Simulation summary

formula  symmetry  theory  result
VNi2Al  Fm-3m  BLYP  density of states within about 0.2 eV of the Fermi energy 0.928 states/eV per atom; average vF 2.370 10⁵ m/s
Cd2SiS4  I-42m  HSE06  calculated direct gap Eg,dir 3.651 eV